Computed values

compound  symmetry  theory  calculated band gap Eg [eV]
GeO  Pca21  HSEsol  2.6